DFT results

formula & symmetry & case & functional & remark & result \\
\hline
V2Pd & Fd-3m & neutral H interstitial, 24-atom cell & N12 & - & average DOS within approximately ±0.4 eV of the Fermi level 0.955 states/eV per atom \\
NbAu2 & P6/mmm & Ga substituting for Nb, 1 in 9 & DFT (PBEsol) & - & average DOS within approximately ±0.4 eV of the Fermi level 0.447 states/eV per atom \\
ZnAu₉Mg₂ & P4/mmm & gallium substituting for gold (GaAu) (site 1 of 4), substituted fraction x = 1/18 & r2SCAN meta-GGA & doubtful & average DOS within approximately ±0.4 eV of the Fermi level 0.289 states/eV per atom \\
Hf₂GeSb & P6₃/mmc & neutral germanium vacancy (VGe), 32-atom simulation cell & r2SCAN+SOC & - & average DOS within approximately ±0.4 eV of the Fermi level 0.483 states/eV per atom \\
PdAu3In3Sn3 & P3m1 & neutral Pd-on-Sn antisite (6-fold site), 30-atom cell & r2SCAN+rVV10 & doubtful & average DOS within approximately ±0.4 eV of the Fermi level 0.357 states/eV per atom \\
GaCuPd₄As & P4/mmm & neutral gallium vacancy (VGa), 28-atom simulation cell & r2SCAN meta-GGA & - & average DOS within approximately ±0.4 eV of the Fermi level 0.270 states/eV per atom \\
In5Ga2Sb7 & F222 & - & r2SCAN meta-GGA & - & average DOS within approximately ±0.4 eV of the Fermi level 0.398 states/eV per atom \\
ScTe & P63/mmc & Sn substituting for Sc, 6.25% Sn & DFT (PBEsol) & - & average DOS within approximately ±0.4 eV of the Fermi level 0.605 states/eV per atom \\
TiHf₂Se₄Te₂ & - & neutral hafnium vacancy (VHf) (next to 3 Se and 3 Te) in a sheet, 27-atom simulation cell & HSE06 hybrid DFT & - & average DOS within approximately ±0.4 eV of the Fermi level 0.129 states/eV per atom \\
Ni₉PdFe₂ & P4/mmm & - & DFT (PBEsol) & - & average DOS within approximately ±0.4 eV of the Fermi level 1.030 states/eV per atom; spin polarization near the Fermi level -52.74 %; largest local magnetic moment (spin contribution) 2.838 μB \\
Ti2Co2Ni2GaAl & P-4m2 & neutral Ti vacancy (site 2 of 2), 32-atom cell & r2SCAN+rVV10 & - & average DOS within approximately ±0.4 eV of the Fermi level 0.349 states/eV per atom; spin polarization near the Fermi level 58.67 %; net spin magnetization integrated over the cell 12 μB; largest local magnetic moment (spin contribution) 1.365 μB \\
L21 AlPd₂Ti & - & - & BEEF-vdW & - & average DOS within approximately ±0.4 eV of the Fermi level 0.796 states/eV per atom \\
Zr₂Al₄C₅ & R-3m & platinum substituting for aluminum (PtAl) (site 2 of 2), Pt doping level: 25% & HSE12s & - & average DOS within approximately ±0.4 eV of the Fermi level 0.104 states/eV per atom \\
Zn₂Ni₆C & P4/mmm & neutral nickel vacancy (VNi) (12-fold site), 36-atom simulation cell & r2SCAN meta-GGA & doubtful: the average over energy may be far from the value at the Fermi level itself, and can even change the other way & average DOS within approximately ±0.4 eV of the Fermi level 0.611 states/eV per atom \\
Au₇InGe₂ & I4/mmm & - & r2SCAN meta-GGA & - & average DOS within approximately ±0.4 eV of the Fermi level 0.344 states/eV per atom \\
Pd₃VTi₅ & Fmm2 & - & HSE06 hybrid DFT & - & average DOS within approximately ±0.4 eV of the Fermi level 0.567 states/eV per atom \\
Sn₈CoCa₂ & P4/mmm & - & vdW-DF3-opt1 & - & average DOS within approximately ±0.4 eV of the Fermi level 0.469 states/eV per atom \\
Fe₂O₃ & R-3c & fluorine substituting for oxygen (FO), F doping level: 16.7% & r2SCAN meta-GGA & doubtful & average DOS within approximately ±0.4 eV of the Fermi level 0.322 states/eV per atom; spin polarization near the Fermi level -98.77 %; largest local magnetic moment (spin contribution) 3.943 μB \\
ordered Hf₀.₂₅Zr₁.₇₅O & Cm & - & r2SCAN meta-GGA & - & average DOS within approximately ±0.4 eV of the Fermi level 0.433 states/eV per atom; Voigt–Reuss–Hill shear modulus 105.0 GPa; VRH-averaged elastic modulus E 260.5 GPa; Zr₂O–Hf₂O mixing energy (Pnnm endmembers as reference) 0.732 meV/atom; νH 0.240; polycrystalline longitudinal elastic wave velocity vl 6.311 km s⁻¹ \\
Al₇In₆ & R-3m & lead substituting for indium (PbIn) (16-fold site), substituted fraction x = 1/24 & r2SCAN+SOC & doubtful & average DOS within approximately ±0.4 eV of the Fermi level 0.384 states/eV per atom \\
In₃Co₂ & P-3m1 & nickel substituting for cobalt (NiCo), substituted fraction x = 1/12 & r2SCAN meta-GGA & doubtful: the cells may differ in a second way, such as a distortion that only some of them made, so their differences needn't come from the stated change & average DOS within approximately ±0.4 eV of the Fermi level 0.588 states/eV per atom; spin polarization near the Fermi level -47.09 %; net spin magnetization integrated over the cell 11.44 μB; largest local magnetic moment (spin contribution) 1.512 μB \\
MoNb₂Se₂Te₄ & P3m1 & chlorine substituting for selenium (ClSe) (site 1 of 2), substituted fraction x = 1/8 & DFT-LDA & doubtful: the cells may differ in a second way, such as a distortion that only some of them made, so their differences needn't come from the stated change & average DOS within approximately ±0.4 eV of the Fermi level 0.740 states/eV per atom \\
rock-salt ScS & Fm-3m & Co substituting for Sc, 1 in 16 & DFT (PBEsol) & - & average DOS within approximately ±0.4 eV of the Fermi level 0.490 states/eV per atom \\
HfCu₂As₂ & P-3m1 & - & SG4 & - & average DOS within approximately ±0.4 eV of the Fermi level 0.197 states/eV per atom \\
FeTa₄P & P4/mcc & tungsten substituting for tantalum (WTa), substituted fraction x = 1/16 & DFT (PBEsol) & - & average DOS within approximately ±0.4 eV of the Fermi level 0.828 states/eV per atom \\
PtCo₂Ti & P4₂/mmc & neutral cobalt vacancy (VCo) (site 2 of 2), 32-atom simulation cell & DFT (PBEsol) & - & average DOS within approximately ±0.4 eV of the Fermi level 0.963 states/eV per atom; spin polarization near the Fermi level -42.22 %; net spin magnetization integrated over the cell 11.63 μB; largest local magnetic moment (spin contribution) 1.213 μB \\
CuNiSr₂Sb₂ & P-6m2 & aluminum substituting for nickel (AlNi), substituted fraction x = 1/4 & r2SCAN meta-GGA & doubtful & average DOS within approximately ±0.4 eV of the Fermi level 0.312 states/eV per atom \\
InTi₄GeC₂ & P-6m2 & neutral titanium vacancy (VTi) (site 1 of 2), 32-atom simulation cell & SCAN+rVV10 & doubtful: the average over energy may be far from the value at the Fermi level itself, and can even change the other way & average DOS within approximately ±0.4 eV of the Fermi level 0.387 states/eV per atom \\
NbO & Pm-3m & copper substituting for niobium (CuNb), substituted fraction x = 1/12 & DFT (PBEsol) & - & average DOS within approximately ±0.4 eV of the Fermi level 0.424 states/eV per atom \\
InAlPSb & P3m1 & neutral P-on-Sb antisite, 36-atom cell & DFT (PBEsol) & - & average DOS within approximately ±0.4 eV of the Fermi level 0.104 states/eV per atom \\
TiTaO4 & P2/c & - & v2-sregTM & - & average DOS within approximately ±0.4 eV of the Fermi level 0.326 states/eV per atom; spin polarization near the Fermi level 82.82 %; largest local magnetic moment (spin contribution) 0.780 μB \\
CuIn & I4/m & neutral He interstitial, 24-atom cell & r2SCAN+SOC & - & average DOS within approximately ±0.4 eV of the Fermi level 0.330 states/eV per atom \\